Simulation summary

[r2SCAN] Mg2CdAs2 (magnesium cadmium arsenide) [No. 186]: energy of formation = -0.6 eV per atom
[r2SCAN] Sr19In13 [P4/m]: energy of formation = -0.5 eV per atom
[r²SCAN+rVV10] NaMg8Hg22RuSe32 [Cmm2]: energy of formation = -0.5 eV per atom
[r²SCAN+rVV10] NbSeF9 [No. 146]: energy of formation = -2.7 eV per atom
[r²SCAN+D4] 1T-NbTe2 [P-3m1]: energy of formation = -0.5 eV per atom
[r²SCAN+U] ordered W0.5Mo0.5O3 [No. 31]: energy of formation = -2.0 eV per atom
[r²SCANh] Y11AuGa20O48 (yttrium gold gallium oxide) [No. 5]: energy of formation = -2.7 eV per atom
[r2SCAN] MgZn4Al6TiO16 [No. 166]: energy of formation = -2.9 eV per atom